DFT results

Q: What does r2SCAN give for MgFe2As2 (space group P-4m2)?
A: The net magnetic moment μ is 0.00 μ_B/atom.

Task: estimate the PBEsol result for La₈Mg (space group I4/mmm).
Answer: modulus of rigidity 15 GPa and elastic modulus (E) 39 GPa

Q: What does an independent-particle absorption spectrum (r²SCAN, shifted to HSE06's gap) give for TiO2 (space group Pbcn)?
A: The theoretical absorption onset offset E_onset − Eg is 0.17 eV, the Δn at 589 nm is 0.108 and the index of refraction at 589 nm is 2.54.
Experimentally, TiO2 (anatase, I41/amd) has a refractive index of 2.52. Experimentally, TiO2 (rutile, P42/mnm) has a size of the birefringence of 0.287 (at 589 nm).

Q: What does r2SCAN give for BiRb₂ (space group Pnma)?
A: The theoretical VBM–CBM gap is 0.00 eV.

Q: What does PBEsol give for Nb₄O₈Sr₂TeYb (space group P2₁/m)?
A: The formation energy is -2.60 eV/atom.

Task: estimate the r²SCAN+U result for BiCrMoO6 (space group Pna21).
Answer: theoretical min. direct gap 1.93 eV

Q: What does r2SCAN give for GeV (space group P2₁3)?
A: The modulus of rigidity is 79 GPa and the elastic modulus (E) is 204 GPa.

Task: estimate the r²SCAN+rVV10 result for NdRhTe (space group F-43m).
Answer: bulk modulus B 103 GPa